* W(110)-(2×1) with 0.5 ML of O in threefold hollow sites, surface W atom (bonded to 2 O and 10 W, and to Cl of the adsorbate; 1.1 Å below the adsorbate-free surface's top heavy atom; one of 2 alike) beside the adsorbed product of the step HfCl4 → HfCl3* + Cl*, 0.88 nm⁻² coverage: PBEsol ΔSCF on r2SCAN+rVV10 geometries (remark: its lab check passed, but had no case like this; the product may have lower forms) binding energy of the W 4f7/2 photoemission line (zero at the Fermi level, calibrated using one measured line) 31.76 eV, tungsten 4f7/2 core-electron binding energy shift (ΔCEBE) from the same level in the substrate 0.37 eV